Relaxed structures from a DFT study of the etch step (*O)3Si(NH2) + HF(g) → (*O)2SiF(NH2) + *OH (HF breaking the Si-O back bond, with a neighbouring group of the surface as the proton's relay) on α-cristobalite SiO2(101) with 4.9 NH2 per nm²

They can include metastable forms, forms that only their symmetry keeps from distorting, and reference structures, such as a clean host or a free molecule. Many lattices were held, and may come from another functional. Learned potentials proposed many of the starting structures, and made any amorphous part.

A slab (1 F, 25 H, 8 N, 56 O and 32 Si atoms), relaxed in r2SCAN+rVV10 with the first 40 atoms held:
122
Lattice="12.8567 0 0 -2.0524 12.6918 0 0 0 25" pbc="T T F"
H 7.08 2.814 6
H 3.353 5.987 6
H -0.375 9.16 6
H 8.755 12.333 6
H 1.73 0.184 6.474
H 10.859 3.357 6.474
H 7.132 6.53 6.474
H 3.405 9.703 6.474
O 5.86 1.102 7.332
O 2.133 4.275 7.332
O 11.262 7.448 7.332
O 7.535 10.621 7.332
Si 6.589 2.542 7.355
Si 2.862 5.715 7.355
Si -0.866 8.888 7.355
Si 8.264 12.061 7.355
Si 2.254 0.295 7.843
O 9.267 0.518 7.774
Si 11.383 3.467 7.843
O 5.539 3.691 7.774
Si 7.656 6.64 7.843
O 1.812 6.864 7.774
Si 3.929 9.813 7.843
O 10.941 10.037 7.774
O 0 2.816 7.898
O 9.129 5.989 7.898
O 5.402 9.162 7.898
O 1.675 12.335 7.898
Si 5.232 0.017 8.345
O 2.383 1.84 8.29
Si 1.505 3.19 8.345
O 11.512 5.013 8.29
Si 10.634 6.363 8.345
O 7.785 8.186 8.29
Si 6.907 9.536 8.345
O 4.058 11.358 8.29
O 7.806 2.577 8.414
O 4.078 5.75 8.414
O 0.351 8.923 8.414
O 9.481 12.096 8.414
Si 5.377 4.895 8.847
Si 9.102 1.718 8.851
O 10.408 2.67 8.869
O 6.682 5.847 8.867
Si 1.648 8.067 8.852
O 2.956 9.019 8.865
Si 10.777 11.238 8.853
O -0.771 12.19 8.865
O 5.304 0.623 9.842
O 1.53 3.827 9.825
O 10.666 7.016 9.817
O 6.982 10.154 9.825
O 5.17 4.326 10.345
O 8.87 1.137 10.35
O 1.437 7.513 10.354
O 10.554 10.687 10.353
H 5.365 11.925 10.926
Si 4.63 0.499 11.306
O 0.073 2.239 11.332
Si 0.887 3.637 11.289
O 9.156 5.481 11.314
Si 10.019 6.851 11.28
Si 6.311 9.966 11.28
O 5.533 8.549 11.369
O 1.819 11.774 11.402
O 3.589 1.721 11.513
O 5.222 11.148 11.48
O -0.11 4.87 11.589
O 9.042 8.097 11.583
Si 9.43 1.423 11.853
Si 5.703 4.514 11.857
Si 1.974 7.715 11.868
Si -1.743 10.898 11.859
O 10.871 0.726 12.027
O 7.175 3.866 12.03
O 3.444 7.06 12.008
O -0.268 10.259 11.968
O 9.602 3.005 12.151
O 5.808 6.065 12.299
O 2.083 9.268 12.297
O -1.65 12.46 12.267
O 5.788 0.668 12.416
Si 12.403 1.137 12.398
O 2.067 3.649 12.399
Si 8.702 4.336 12.358
O 11.2 6.821 12.381
Si 4.968 7.448 12.408
O 7.477 10.026 12.397
Si 1.246 10.653 12.425
Si 3.38 2.765 12.75
Si -0.334 5.965 12.772
Si 8.806 9.175 12.779
O 8.392 0.779 12.902
O 4.7 3.721 12.854
O 0.961 6.938 12.869
O 10.107 10.14 12.883
Si 6.918 0.619 13.549
N 8.951 4.947 13.933
N -0.223 1.791 13.956
N 5.192 8.068 13.986
N 1.402 11.28 13.987
H -0.387 2.788 14.082
H 8.77 5.938 14.088
H 4.912 9.031 14.138
H 1.231 12.269 14.138
N 3.157 1.975 14.228
N -0.58 5.185 14.268
N 8.564 8.37 14.266
F 4.902 11.938 14.34
H 6.24 2.716 14.362
H 11.301 5.088 14.535
H 7.588 8.283 14.535
H 2.22 1.897 14.601
H 12.278 1.275 14.748
N 6.508 1.801 14.702
H 8.621 4.402 14.718
H 4.864 7.502 14.758
H 1.181 10.731 14.803
H 3.9 1.889 14.905
H -0.003 5.445 15.054
H 9.133 8.644 15.053
H 7.023 1.862 15.567

A slab (1 F, 25 H, 8 N, 56 O and 32 Si atoms), relaxed in r2SCAN+rVV10 with the first 40 atoms held:
122
Lattice="12.8567 0 0 -2.0524 12.6918 0 0 0 25" pbc="T T F"
H 7.08 2.814 6
H 3.353 5.987 6
H -0.375 9.16 6
H 8.755 12.333 6
H 1.73 0.184 6.474
H 10.859 3.357 6.474
H 7.132 6.53 6.474
H 3.405 9.703 6.474
O 5.86 1.102 7.332
O 2.133 4.275 7.332
O 11.262 7.448 7.332
O 7.535 10.621 7.332
Si 6.589 2.542 7.355
Si 2.862 5.715 7.355
Si -0.866 8.888 7.355
Si 8.264 12.061 7.355
Si 2.254 0.295 7.843
O 9.267 0.518 7.774
Si 11.383 3.467 7.843
O 5.539 3.691 7.774
Si 7.656 6.64 7.843
O 1.812 6.864 7.774
Si 3.929 9.813 7.843
O 10.941 10.037 7.774
O 0 2.816 7.898
O 9.129 5.989 7.898
O 5.402 9.162 7.898
O 1.675 12.335 7.898
Si 5.232 0.017 8.345
O 2.383 1.84 8.29
Si 1.505 3.19 8.345
O 11.512 5.013 8.29
Si 10.634 6.363 8.345
O 7.785 8.186 8.29
Si 6.907 9.536 8.345
O 4.058 11.358 8.29
O 7.806 2.577 8.414
O 4.078 5.75 8.414
O 0.351 8.923 8.414
O 9.481 12.096 8.414
Si 9.102 1.72 8.849
Si 5.375 4.894 8.847
Si 1.649 8.064 8.848
O 10.408 2.669 8.869
O 6.681 5.845 8.867
O 2.954 9.019 8.865
Si 10.782 11.239 8.857
O -0.771 12.194 8.864
O 5.304 0.635 9.839
O 1.52 3.838 9.819
O 10.659 7.009 9.82
O 6.97 10.152 9.829
O 8.862 1.136 10.343
O 5.15 4.322 10.339
O 1.433 7.478 10.336
O 10.616 10.69 10.369
H 5.328 11.898 10.998
Si 4.624 0.507 11.297
Si 0.881 3.675 11.287
O 9.153 5.484 11.338
Si 10.011 6.856 11.286
Si 6.295 9.936 11.279
O 0.066 2.278 11.351
O 5.547 8.504 11.358
O 1.875 11.749 11.391
O 3.553 1.698 11.509
O 5.174 11.087 11.498
O -0.115 4.91 11.581
O 9.043 8.113 11.575
Si 9.42 1.423 11.844
Si 1.981 7.7 11.842
Si 5.689 4.482 11.853
Si -1.744 10.934 11.894
O 10.864 0.733 12.008
O 7.167 3.842 11.984
O 3.443 7.034 12
O -0.266 10.323 12.127
O 9.586 2.999 12.153
O 2.112 9.269 12.193
O 5.798 6.027 12.315
O -1.664 12.499 12.281
O 5.765 0.702 12.425
Si 12.382 1.172 12.404
O 2.078 3.714 12.377
Si 8.678 4.327 12.364
O 11.192 6.846 12.39
Si 4.969 7.415 12.403
O 7.455 10.015 12.402
Si 1.291 10.649 12.427
Si 3.338 2.759 12.738
O 4.689 3.676 12.841
Si -0.339 5.994 12.774
Si 8.797 9.181 12.779
O 8.38 0.741 12.873
O 0.956 6.97 12.865
O 10.082 10.169 12.885
Si 6.916 0.71 13.544
N 8.887 4.914 13.95
N -0.283 1.827 13.964
N 5.187 8.048 13.977
N 1.48 11.265 14.011
H 12.393 2.821 14.088
H 8.705 5.904 14.104
H 4.931 9.017 14.122
N 3.019 2.02 14.23
N -0.586 5.214 14.266
N 8.565 8.376 14.263
H 3.436 1.109 14.387
H 2.017 1.936 14.402
H 5.953 2.665 14.408
H 2.431 11.333 14.355
F 4.796 12.042 14.38
N 6.666 1.982 14.637
H 11.303 5.122 14.558
H 7.598 8.291 14.56
H 8.481 4.358 14.692
H 0.889 10.874 14.732
H 12.224 1.305 14.756
H 4.854 7.492 14.754
H 0.03 5.403 15.041
H 9.176 8.587 15.037
H 6.672 1.786 15.627

A slab (1 F, 25 H, 8 N, 56 O and 32 Si atoms), relaxed in r2SCAN+rVV10 with the first 40 atoms held:
122
Lattice="12.8567 0 0 -2.0524 12.6918 0 0 0 25" pbc="T T F"
H 7.08 2.814 6
H 3.353 5.987 6
H -0.375 9.16 6
H 8.755 12.333 6
H 1.73 0.184 6.474
H 10.859 3.357 6.474
H 7.132 6.53 6.474
H 3.405 9.703 6.474
O 5.86 1.102 7.332
O 2.133 4.275 7.332
O 11.262 7.448 7.332
O 7.535 10.621 7.332
Si 6.589 2.542 7.355
Si 2.862 5.715 7.355
Si -0.866 8.888 7.355
Si 8.264 12.061 7.355
Si 2.254 0.295 7.843
O 9.267 0.518 7.774
Si 11.383 3.467 7.843
O 5.539 3.691 7.774
Si 7.656 6.64 7.843
O 1.812 6.864 7.774
Si 3.929 9.813 7.843
O 10.941 10.037 7.774
O 0 2.816 7.898
O 9.129 5.989 7.898
O 5.402 9.162 7.898
O 1.675 12.335 7.898
Si 5.232 0.017 8.345
O 2.383 1.84 8.29
Si 1.505 3.19 8.345
O 11.512 5.013 8.29
Si 10.634 6.363 8.345
O 7.785 8.186 8.29
Si 6.907 9.536 8.345
O 4.058 11.358 8.29
O 7.806 2.577 8.414
O 4.078 5.75 8.414
O 0.351 8.923 8.414
O 9.481 12.096 8.414
Si 5.377 4.895 8.846
Si 9.102 1.719 8.853
O 10.408 2.67 8.87
O 6.682 5.846 8.867
Si 1.649 8.067 8.851
O 2.956 9.019 8.864
Si 10.779 11.238 8.854
O -0.772 12.192 8.865
O 5.289 0.634 9.839
O 1.526 3.823 9.826
O 10.667 7.011 9.819
O 6.982 10.153 9.828
O 5.166 4.321 10.341
O 1.44 7.502 10.348
O 8.871 1.139 10.352
O 10.569 10.687 10.356
H 5.305 11.853 10.934
Si 4.609 0.461 11.296
O 0.074 2.233 11.34
Si 0.89 3.631 11.293
O 9.182 5.453 11.316
Si 10.029 6.835 11.285
O 5.57 8.489 11.346
Si 6.316 9.923 11.279
O 1.83 11.716 11.338
O 5.2 11.078 11.5
O 3.555 1.659 11.562
O -0.107 4.862 11.599
O 9.043 8.072 11.592
Si 9.428 1.401 11.859
Si 5.712 4.481 11.852
Si 1.995 7.692 11.857
Si -1.741 10.895 11.867
O 10.872 0.708 12.027
O 7.189 3.839 11.999
O 3.46 7.026 11.988
O -0.262 10.272 12.001
O 9.6 2.976 12.186
O 5.815 6.024 12.322
O 2.13 9.251 12.265
O -1.648 12.456 12.283
O 5.777 0.61 12.401
Si 12.4 1.132 12.404
O 2.078 3.647 12.392
Si 8.706 4.317 12.361
O 11.213 6.818 12.384
Si 4.983 7.412 12.399
O 7.472 9.993 12.407
Si 1.269 10.617 12.406
Si 3.372 2.749 12.77
O 4.721 3.664 12.839
Si -0.321 5.963 12.779
Si 8.81 9.154 12.787
O 8.386 0.731 12.894
O 0.979 6.93 12.863
O 10.103 10.129 12.875
Si 6.909 0.578 13.53
N 8.926 4.94 13.933
N -0.233 1.783 13.963
N 5.188 8.062 13.967
N 1.383 11.159 14.013
H -0.384 2.782 14.091
H 8.733 5.93 14.08
H 4.955 9.041 14.09
H 1.027 12.087 14.211
N 3.125 2.085 14.299
N -0.566 5.196 14.28
N 8.579 8.361 14.278
F 4.861 11.886 14.318
H 6.159 2.648 14.355
H 2.269 11.029 14.484
H 2.188 1.836 14.589
H 11.319 5.114 14.565
H 7.615 8.297 14.588
N 6.483 1.748 14.687
H 8.6 4.396 14.72
H 4.823 7.531 14.746
H 12.264 1.27 14.756
H 3.873 1.722 14.869
H 9.203 8.573 15.042
H 0.032 5.435 15.056
H 6.994 1.828 15.552
